crystal	symmetry	case	functional	remark	result
amorphous SiO2 surface with an OH density of 4.1 nm⁻²	-	reaction O-H* + O-HfI3* → (O)2HfI2* + HI (later ligand exchange; following O-H* + HfI4 → O-HfI3* + HI; the grafted Hf is bonded to one O and one OH of the surface), surface supercell of 1.45 nm²	transition-state theory on ωB97M-V//r2SCAN+rVV10	r2SCAN+rVV10 missed its lab check on barriers; one patch of a glass that a learned potential made; the products lie above the transition state	log10 of the rate coefficient for crossing the barrier, in s⁻¹, at 100 °C 6.6; log10 of the rate coefficient for crossing the barrier, in s⁻¹, at 200 °C 8.0; log10 of the rate coefficient for crossing the barrier, in s⁻¹, at 300 °C 8.9; log10 of the rate coefficient for crossing the barrier, in s⁻¹, at 400 °C 9.5
gas-phase dissociation GeH2(OMe) → GeH(OMe) + H	-	-	CCSD(T)//ωB97X-D3(BJ)	not checked against measurements	BDE(0 K) 1.75 eV
O vacancy with added F near the amorphous Al2O3/amorphous InGaZn4O7 interface	-	in the amorphous InGaZn4O7, 0.2 Å away from interface 2	HSE	one site in one model; a lower structure may be missing; includes a wider rearrangement of the stack; not checked against measurements	binding energy of F relative to a free F atom (positive if bound), Fermi level at the VBM of amorphous InGaZn4O7 3.58 eV; detachment energy of fluorine as a free atom when the Fermi level lies at midgap of amorphous InGaZn4O7 4.81 eV
gas-phase reaction InMe2Et → InHMe2 + C2H4	-	-	transition-state theory on CCSD(T)//PBE0-D3(BJ)	not checked against measurements	log10 k∞ (s⁻¹) at 200 °C -5.3; log10 k∞ (s⁻¹) at 300 °C -2.3; log10 k∞ (s⁻¹) at 400 °C -0.1
amorphous Al2O3 film on amorphous Si3N4	-	Al atom (bonded to 5 O at 1.80 to 1.91 Å; 5.3 Å into the amorphous Al2O3 from the interface) in a stack	HSE	one small model of the interface	q_Al (IAO, ground state) 1.33 e
isolated neutral O–Cu diatomic system	-	state: lowest found, energy reference: free atoms	scalar-relativistic Hartree-Fock	not checked against measurements	two-body interaction energy at 0.9 Å separation 48.01 eV; two-body interaction energy at 1 Å separation 28.75 eV; two-body interaction energy at 1.1 Å separation 16.93 eV; two-body interaction energy at 1.2 Å separation 9.838 eV; two-body interaction energy at 1.3 Å separation 5.484 eV; two-body interaction energy at 1.4 Å separation 2.506 eV
the reaction CH3N(CH)CH2* → CH3N(C)CH2* + H* on Ni-terminated δ-Ni2Si(100) (axes b < a < c)	-	-	RPBE//rev-vdW-DF2	not checked against measurements	energy change of the surface reaction, each species adsorbed on its own 0.75 eV
gaseous InMe2(NEtMe)	-	name: (ethylmethylamido)dimethylindium	PBE0-D3(BJ)//ωB97X-D3(BJ)	not checked against measurements	first vertical ionization energy 7.25 eV; AIE 6.71 eV; AEA 0.34 eV; negative-ion vertical detachment energy 1.07 eV
gaseous Co(dmp)3	-	dmp: 3-dimethylaminopropyl	r2SCAN-D4//PBE0-D3(BJ)	a ground state's spin is unsure	ΔE_ST (E_T − E_S) 14.3 kJ/mol
amorphous ternary oxide containing indium and zinc in a mole ratio of 5 to 1	-	O atom (bonded to 3 In and 1 Zn; 2.61 Å from the defect) at an O vacancy holding one H (charge +1; as H on metal; the missing O was bonded to 4 In; nearest metals In at 2.2 Å, In at 2.3 Å, In at 2.5 Å, In at 2.7 Å and Zn at 2.9 Å)	r²SCAN	such values missed their lab check; a learned potential made the glass	¹⁷O quadrupole coupling C_Q (eQV_zz/h) -1.42 MHz; asymmetry parameter η of the electric field gradient tensor 0.63
splitting of chemisorbed MoO2Cl into adsorbed MoO2 and a chlorine adatom on Si-terminated Mo5Si3(110)	-	-	harmonic transition-state theory on rev-vdW-DF2	this method missed its lab check on barriers; the saddle is mainly another motion than the bond's breaking	lg(k_fwd/s⁻¹) at 200 °C 6.0; lg(k_fwd/s⁻¹) at 300 °C 7.3; lg(k_fwd/s⁻¹) at 400 °C 8.2; log10 of the site-normalized backward rate constant in s⁻¹ at unit coverages, 300 °C 6.2
Cu	Fm-3m	(111) cleavage through a layer of substitutional Hf on Cu sites, Hf coverage 4.52 atoms nm⁻² or 1 per 4 primitive 1×1 cells, no net cell charge, cleavage through a 2.06 Å interlayer gap	PBEsol on rescaled r2SCAN geometries	not checked against measurements	ideal work of separation to form two relaxed surfaces 2.95 J/m^2
bare C54 TiSi2(001) surface	-	reaction Mo(CO)6 → Mo(CO)5* + CO* (with further changes of bonds), A = 1.57 nm², P = 10 Pa	transition-state theory on r2SCAN+rVV10	this method missed its lab check on sticking probabilities; other bonds change too; the slab has a lower form	common logarithm of the rate coefficient for the reverse process (per second) at 250 °C 5.6
Ge_Mo point defect in suspended monolayer 2H-MoSe2	-	-	HSE	such sites, shapes and spins missed their lab check	Bader partial charge on the Ge atom, cell charge -1 1.04 e; total spin magnetization for charge state -2 0.0 Bohr magnetons; d(Ge–Se) to the nearest neighbour at q = -2 2.54 angstrom; Bader partial charge on the Ge atom, cell charge -2 1.09 e
MoO2(acac)2 adsorbed on Mo(110) precovered with 9.1 H per nm²	-	1.75 nm² cell, acac: acetylacetonate	rev-vdW-DF2	this method missed its lab check on clean surfaces	surface binding energy of the adsorbate, E_b (negative if bound) -5.60 eV
non-crystalline SiOₓ of composition x = 1.5 (Si44O66 cell)	-	reaction Si-Si + HF → Si-F + H-Si of one molecule with one Si-Si bond, at one 2.37 Å bond picked for a low product, with the attacked Si bonded to 3 O and 1 Si, and the leaving Si to 2 O and 2 Si at angles of 99°, 109° and 117° to the bond	r2SCAN+rVV10	the glass is a bond-switching model	ZPVE contribution to the reactant-complex energy (w.r.t. the infinitely separated molecule and glass) 0.08 eV; zero-point energy correction to the reaction energy (relative to the free gas and the empty glass) 0.06 eV
amorphous Al2O3 with 7.2 OH per nm²	-	tricarbonyl(trimethylenemethane)ruthenium adsorbed on a full inhibitor layer of butylphosphonic acid (bound by BuPO3H2 + OH* → PC4H10O3* + H2O; 5.4 per nm²), 1.11 nm² cell	transition-state theory on HSE06-D3(BJ)//r2SCAN+rVV10	not checked against measurements; one patch of a glass that a learned potential made; the reference layer relaxed to a lower form; the slab has a lower form; with estimated vibrations	150 °C rate constant for desorption as the intact molecule, as log10(k/s⁻¹) 12.5
a-InGaZnO4 cooled at a rate of 3 × 10¹² K/s	-	O atom (neighbours Ga at 1.90 Å (which has 4 O), Zn at 1.99 Å (4 O), Zn at 2.19 Å (5 O), In at 2.25 Å (6 O)), pristine structure from quench run 2	r2SCAN ΔSCF	not checked against measurements; a learned potential made the glass	O 1s chemical shift in binding energy, referenced to the average of all O sites in the defect-free film 0.45 eV
amorphous-phase In2O3	-	O atom (bonded to 4 In at 2.17 to 2.33 Å), pristine structure from quench run 1	r²SCAN	such values missed their lab check; a learned potential made the glass	¹⁷O quadrupole coupling C_Q (eQV_zz/h) 2.50 MHz; asymmetry parameter η of the electric field gradient tensor 0.64
isolated neutral Br–Tc diatomic system	-	classical trajectories on the repulsive branch of the lowest potential curve found, at the stated c.m. energy	scalar-relativistic ωB97M-V	not checked against measurements	momentum transfer cross-section σ_mt at a collision energy of 100 eV 4.64 Å²; momentum transfer cross-section σ_mt at a collision energy of 300 eV 2.96 Å²; momentum transfer cross-section σ_mt at a collision energy of 1000 eV 1.59 Å²; momentum transfer cross-section σ_mt at a collision energy of 3000 eV 0.836 Å²
a-Si3N4 surface bearing 4.3 NH2 groups and 4.3 NH groups per nm²	-	MoCl5 adsorbed on a full inhibitor layer of butanoic acid (bound by nPrCOOH + NH2* → C4H7O2* + NH3; 4.3 per nm²), supercell area of 1.16 nm²	transition-state theory on r2SCAN+rVV10	not checked against measurements; its electronic state is in doubt; one patch of a glass that a learned potential made; the slab has a lower form; with estimated vibrations	activation energy of non-dissociative desorption at 400 °C (Arrhenius) 0.52 eV; log10(A_des / s⁻¹) for molecular desorption at 400 °C 16.5; 250 °C rate constant for desorption as the intact molecule, as log10(k/s⁻¹) 11.5; 400 °C rate constant for desorption as the intact molecule, as log10(k/s⁻¹) 12.7
lone Ne atom on a substrate-free monolayer of hexagonal BN with one vacant N site	-	through-sheet diffusion saddle point, relaxed defect differs above and below, one side chosen as upper	r2SCAN+rVV10	-	calculated HOMO–LUMO gap at the Γ point in a periodic sheet of 71 atoms 2.40 eV
2H-MoTe2 (P63/mmc) with Ta on 3.12% of the Mo sites (4.1×10²⁰ cm⁻³)	-	bulk layered crystal, periodic array of neutral dopants, at the undoped r2SCAN+rVV10 lattice, no spin-orbit coupling	TASK on r2SCAN+rVV10 geometries	the same calculation in HSE06 missed its lab check; the sampled k-points may miss some valleys	shift of the absorption edge to higher energy in the dopant-free host with the same number of holes in jellium 0.087 eV; optical effective mass of the undoped host with the same number of holes in a jellium background 1.11 m_e; unscreened ħω_p (undoped host, same hole concentration in jellium) 0.711 eV
Rh	Fm-3m	free-standing 0.67 nm thick (110) film, 5 atomic layers, with 9.8 O atoms/nm² adsorbed in an ordered layer on the top face, 300 K, current along [1-10]	r²SCAN	not checked against measurements; magnetic here, unlike the bulk, perhaps spuriously; functionals differ widely on its moments	ballistic Landauer conductance per unit width at μ − E_F = -0.2 eV 13.1 G₀/nm; ballistic Landauer conductance per unit width at μ − E_F = -0.1 eV 12.1 G₀/nm; ballistic Landauer conductance per unit width at μ − E_F = +0.1 eV 11.2 G₀/nm; ballistic Landauer conductance per unit width at μ − E_F = +0.2 eV 11.1 G₀/nm